wurtzite CdO(11-20) surface (space group P6_3mc), d_slab = 14.5 Å
functional: MS-PBEl
valence band maximum below the vacuum level: 5.5 eV